reactant complex of the gas-phase abstraction Mo((CH3)3CN)2(N(CH3)2)2 + OH → Mo((CH3)3CN)2(CH3NCH2)(N(CH3)2) + H2O, doublet state by ωB97M-V//ωB97X-D3(BJ) (remark: not checked against measurements) => enthalpy relative to the separated reactants at 298 K -153.7 kJ/mol
reactant complex of the gas-phase ligand exchange PtH(CH3)(cod) + BH3 → PtH2(cod) + BH2CH3, singlet; cod: 1,5-cyclooctadiene by PW6B95-D3(BJ)//ωB97X-D3(BJ) (remark: not checked against measurements) => enthalpy relative to the separated reactants at 298 K -118.9 kJ/mol
the product complex of the gas-phase abstraction RuF5 + GeH3 → RuF4 + GeH3F, quintet by ωB97M-V//ωB97X-D3(BJ) (remark: not checked against measurements) => enthalpy relative to the separated reactants at 298 K -364.3 kJ/mol
the product complex of the gas-phase protolysis ReF6 + (CH3)2NNH2 → Re(CH3N(CH3)NH)F5 + HF, doublet by PW6B95-D3(BJ)//ωB97X-D3(BJ) (remark: not checked against measurements; strong spin-orbit coupling is left out) => enthalpy relative to the separated reactants at 298 K -140.7 kJ/mol